r2SCAN gives Sn4Cu6Ag5Ni (Pm, #6) a density of states within about 0.4 eV of the Fermi level of 0.296 states/eV per atom. HISS gives the (001) face of CrTa2 (I4/mmm, #139) (t_film = 14.5 Å) a work function of 4.20 eV. HISS predicts that Sc4Fe2SiGe3 (Cm, #8) has a density of states within about 0.4 eV of the Fermi level of 0.362 states/eV per atom, a spin polarisation near the Fermi level of 29.12 % and a largest spin moment on one atom of 2.743 μB. PBEsol gives Sn2AgRh2 (P4/mbm, #127) a density of states within about 0.2 eV of the Fermi level of 0.386 states/eV per atom, a shear modulus (Hill average) of 52.13 GPa, a Young's modulus (Hill average) of 140.7 GPa, an elastic constant C11 of 206.9 GPa, an elastic constant C12 of 137.6 GPa and an elastic constant C13 of 125.9 GPa. MACE-MPA-0 (machine-learned potential) gives Mn5Te4 (I4/m, #87) a volume of 20.1 Å³ per atom. HSE06 predicts that the (11-20) face of SnZr4C2Se (P-6m2, #187) (t_film = 8.5 Å) has a calculated band gap of 0.00 eV. r2SCAN+SOC predicts that B substituting for C (next to 3 Hf, 2 Nb and 1 Ta) in Hf3Ta2NbC6 (P-1) (1 in 12) (remark: doubtful: it includes the strain energy of another functional's geometry) has a substitution energy of 0.59 eV. HSE06 predicts that a neutral gallium monovacancy in Ga2CuV (P4/mmm, #123) (vs. pure elements, 32 atoms/cell) (remark: doubtful: it includes the strain energy of another functional's geometry) has a formation energy of 2.08 eV.